DFT results

BaIrNiZn (R3m), (11-20) surface, 4.3 Å film / r2SCAN+rVV10 / surface energy 1.3 J/m2
La1 S1 Se1 Y1 (R3m, no. 160), neutral Y vacancy, cell size N_atoms = 28 / DFT-PBEsol / density of states within about 0.4 eV of the Fermi level 0.430 states/eV per atom
As2 Ga1 In6 Sb5 (Cm, no. 8), neutral As vacancy (next to 3 Ga and 1 In), relative to the pure elements, supercell of 42 atoms / DFT-PBEsol / formation energy 1.7 eV
Ga1 Pd2 Sr1 (R-3m, no. 166), neutral Ga vacancy (site 1 of 2), relative to the pure elements, supercell of 48 atoms / DFT-PBEsol / formation energy 2.3 eV
NaZnP (P63/mmc), neutral Na vacancy, 24-atom cell, from the pure elements / r2SCAN+rVV10+SOC (remark: doubtful: it includes the strain energy of another functional's geometry) / formation energy 2.2 eV
Ni2Cu (I41/amd), (101) surface, 10.3 Å film / vdW-DF2 / density of states within about 0.2 eV of the Fermi level 1.260 states/eV per atom / spin polarisation near the Fermi level -68.14 % / largest spin moment on one atom 0.670 μB
ordered CdS0.375Se0.625 (P3m1, no. 156), neutral interstitial Se, relative to the pure elements, supercell of 48 atoms / DFT-PBEsol / formation energy 1.4 eV
TiMo3W2PtAl (Pm) / MACE-MPA-0 (machine-learned potential) / volume 16 Å³/atom
N1 Ti3 (R-3c, no. 167), Sn-for-Ti substitution, 1-in-24 replacement / DFT-HSE06 / substitution energy 1.8 eV
Ge1 Pd2 Sc2 (C2/c, no. 15), Au-for-Pd substitution, 1-in-12 replacement / vdW-DF3-opt1 / density of states within about 0.4 eV of the Fermi level 0.578 states/eV per atom
Al1 B1 In1 P3 (Imm2, no. 44) / DFT-HSE06 / theoretical band gap 1.2 eV
Ru1 Y1 Zn2 (I4/mmm, no. 139), (100) face, 4.0-Å-thick slab / DFT-r2SCAN / theoretical band gap 0.0 eV
Ge1 Rh1 Sc1 (Pnma, no. 62), Y-for-Sc substitution, 1-in-8 replacement / DFT-PBEsol / density of states within about 0.4 eV of the Fermi level 0.489 states/eV per atom
Hf2Nb2WC5 (R3m), neutral O interstitial, 40-atom cell, from the pure elements / DFT-r2SCAN (remark: doubtful) / formation energy 2.0 eV
Mo1 N1 Ti1 (P4/nmm, no. 129) / DFT-r2SCAN / volume 12 Å³/atom
wolframite-type magnesium molybdate, (010) face, 17.1-Å-thick slab / mBEEF / ionization potential 7.4 eV